GaCl3 adsorbed on a full inhibitor layer of aniline (bound by aniline → C6H6N* + ½ H2; 4.5 per nm²) on bare TiN(100) surface (A = 1.78 nm² per cell) was studied in r2SCAN+rVV10 (remark: its electronic state is in doubt), where its shortest gallium–carbon distance, from the molecule to an inhibitor equals 2.17 angstrom, its height of the precursor Ga atom above the topmost heavy atom of the undisturbed layer equals 1.7 angstrom and its total Bader charge of the adsorbed molecule equals -0.27 e.